Computed values

r2SCAN run on melt-quenched amorphous Si16.1La14.3Ta4.5O65 (remark: a learned potential made the glass) finished: formation energy = -3.290 eV/atom
r²SCAN+D3 run on melt-quenched amorphous gallium-antimony-tellurium (8 at.% Ga, 24 at.% Sb and 68 at.% Te) (remark: a learned potential made the glass) finished: formation energy = -0.051 eV/atom
r²SCAN+D3 run on amorphous Ga9Si6Te57.8Se27.2 (remark: a learned potential made the glass) finished: formation energy = -0.104 eV/atom
r2SCAN run on melt-quenched amorphous Si28Y10.4O41.9N19.7 (remark: a learned potential made the glass) finished: formation energy = -2.487 eV/atom
r2SCAN run on melt-quenched amorphous (SiO2)0.864(Sc2O3)0.136 (remark: a learned potential made the glass) finished: formation energy = -3.063 eV/atom
r2SCAN run on amorphous Si77Y14Ta9 oxide (remark: a learned potential made the glass) finished: formation energy = -3.015 eV/atom
r2SCAN run on melt-quenched amorphous La20.1Si10.6Al7.2O62.1 (remark: a learned potential made the glass) finished: formation energy = -3.421 eV/atom
r2SCAN run on melt-quenched amorphous Si23.6Al13.2Sc1.9O44.1N17.2 (remark: a learned potential made the glass) finished: formation energy = -2.414 eV/atom
r2SCAN run on melt-quenched amorphous Si0.63Y0.37O1.412N0.269 (remark: a learned potential made the glass) finished: formation energy = -2.914 eV/atom
r²SCAN+D3 run on melt-quenched amorphous germanium-antimony-sulfur (21 at.% Ge, 15 at.% Sb and 64 at.% S) (remark: a learned potential made the glass) finished: formation energy = -0.269 eV/atom
r2SCAN run on amorphous Si80Al20 oxide (remark: a learned potential made the glass) finished: formation energy = -2.929 eV/atom
r²SCAN+D3 run on amorphous As48Se52 (remark: a learned potential made the glass) finished: formation energy = -0.014 eV/atom